First-principles data

trigonal Al2B4N5As [No. 156], at 6 GPa
functional: optB88-vdW
calculated electronic band gap: 0.00 eV

B2 NbRu [No. 221]
functional: GGA-PBE
electronic density of states near the Fermi level (within about 0.2 eV): 1.623 states/eV per atom
mean magnitude of the group velocity on the Fermi surface: 3.269 10⁵ m/s

SrTaNO2 [Pmc21]
functional: MACE-MPA-0 (machine-learned potential)
V/N: 13.6 Å³ per atom

In3GaTe2Se2 [P3m1], +0.5% uniaxial strain along [1-100]
functional: PBE+D3(BJ)
strain energy: 0.079 meV/atom
uniaxial stress (+ tensile, − compressive): 0.273 GPa

InSe, sheet, +2% biaxial strain in its plane
functional: DFT-LDA
strain energy: 6.250 meV/atom
mean in-plane 2D stress (positive = tensile): 1.401 N/m

delafossite PdCoO2 [No. 166]
functional: GGA-PBE
remark: doubtful
electronic density of states near the Fermi level (within about 0.2 eV): 0.191 states/eV per atom
mean magnitude of the group velocity on the Fermi surface: 4.440 10⁵ m/s

HfSTe, ultrathin sheet
functional: r2SCAN meta-GGA
calculated direct band gap: 1.064 eV

tetragonal ordered In0.25Ga0.25Al0.5N [No. 111], +4.5% biaxial strain in the (100) plane
functional: DFT-LDA
c: 4.715 Å
density: 5.123 g/cm³
mean NN distance: 1.954 Å
minimum first-shell distance around Ga: 1.980 Å
longest Ga–X distance (X = first-shell neighbor): 1.980 Å
lattice strain Δd/d0 of the (100) planes: -5.591 %

SbO2 [Fm-3m], on the lattice of BiO2
functional: PET-MAD-S 1.6 (machine-learned potential)
longitudinal sound speed in the polycrystalline material: 5.236 km/s
polycrystalline transverse sound velocity: 3.074 km/s
Debye temperature from elastic wave velocities: 425.3 K

orthorhombic Rb2NiTe2 [No. 71]
functional: AM05
lowest zone-center optical phonon frequency (negative if imaginary): 41.20 1/cm

Y2Sc3N5 [Immm]
functional: r2SCAN meta-GGA
lowest zone-center optical phonon frequency (negative if imaginary): 114.5 1/cm

rhombohedral ordered ZnSn0.5Ge0.5O3 [No. 146]
functional: DFT-LDA
a-axis length: 5.121 Å
c: 13.68 Å
density: 6.705 g/cm³
mean NN distance: 1.935 Å
minimum first-shell distance around O: 1.873 Å
longest O–X distance (X = first-shell neighbor): 2.298 Å

Lu3Pt2CoBi3 [Imm2]
functional: PET-OMat-S (machine-learned potential)
remark: without LO-TO splitting
highest-frequency Γ mode without LO–TO splitting: 167 1/cm

trigonal ordered In0.25Ga0.75Se [No. 156]
functional: HSE06@PBE
calculated direct band gap: 1.232 eV

rhombohedral Cr2VWMn4 [No. 166]
functional: revPBE
electronic density of states near the Fermi level (within about 0.2 eV): 1.295 states/eV per atom

orthorhombic Nb3CN2 [No. 59]
functional: GGA-PBE
electronic density of states near the Fermi level (within about 0.4 eV): 0.457 states/eV per atom

romarchite (SnO), started as P4/nmm
functional: DFT-LDA
remark: doubtful: it includes the strain energy of another functional's geometry
ΔE relative to Cmce (form 1): -141.1 meV/atom

tetragonal ordered K0.5Na0.5TaO3 [No. 123]
functional: r2SCAN meta-GGA
ΔEf: -2.90 eV atom⁻¹

Al3GaSb4 [P-43m], at 3 GPa
functional: GGA-PBE
calculated direct band gap: 0.734 eV

orthorhombic AgCuHgI4 [No. 16], +0.8% biaxial strain in the (100) plane
functional: GFN1-xTB (tight binding)
strain energy: 0.343 meV/atom
⟨σ∥⟩ (tension positive): 0.187 GPa

orthorhombic ordered Zr0.5Ti0.5Si [No. 31], -4.5% biaxial strain in the (001) plane
functional: PET-OMAD-S (machine-learned potential)
strain energy: 68.01 meV/atom
⟨σ∥⟩ (tension positive): -16.40 GPa

monoclinic AuPd3Sn4 [No. 12]
functional: GGA-PBE
density: 9.636 g/cm³
mean NN distance: 2.762 Å
a-axis length: 13.49 Å
lattice parameter b: 4.153 Å
c: 7.183 Å
conventional unit-cell parameter β: 121.9 °

tetragonal BaPbHf2O6 [No. 123], +1.8% shear strain between [100] and [001]
functional: HSE06@PBE
calculated electronic band gap: 4.85 eV

InCr2FeO4Br4, ultrathin sheet
functional: HSE06 hybrid DFT
remark: not the ground state
largest local magnetic moment (spin contribution): 3.993 Bohr magnetons

orthorhombic FePI [No. 31], -1% uniaxial strain along [010]
functional: GGA-PBEsol
strain energy: 0.562 meV/atom
uniaxial stress (+ tensile, − compressive): -0.952 GPa

hexagonal Pt2Zn3 [No. 194], on the lattice of Pt2Sn3
functional: GGA-PBEsol
remark: doubtful
electronic density of states near the Fermi level (within about 0.2 eV): 0.415 states/eV per atom

monoclinic ordered Mg0.5Zn0.5SiN2 [No. 4], -4.5% uniaxial strain along [001]
functional: PBE+D3(BJ)
calculated direct band gap: 3.787 eV

hexagonal Ca3Ag3SbPAs [No. 174], -0.5% biaxial strain in the (0001) plane
functional: SevenNet-0 (machine-learned potential)
strain energy: 0.261 meV/atom
⟨σ∥⟩ (tension positive): -0.374 GPa

monoclinic InCu7O4 [No. 12], -0.5% uniaxial strain along [001]
functional: MACE-MPA-0+D3(BJ) (machine-learned potential)
strain energy: 0.018 meV/atom
uniaxial stress (+ tensile, − compressive): -0.091 GPa

orthorhombic Bi2FeAlO6 [No. 25], +2% biaxial strain in the (001) plane
functional: HSE06 hybrid DFT
remark: not the ground state
largest local magnetic moment (spin contribution): 4.154 Bohr magnetons

rhombohedral ordered Ge2.5Si0.5N4 [No. 166]
functional: PET-OMat-S (machine-learned potential)
V/N: 9.9 Å³ per atom

orthorhombic ordered KTa0.5Nb0.5O3 [No. 25]
functional: SevenNet-l3i5 (machine-learned potential)
V/N: 13.4 Å³ per atom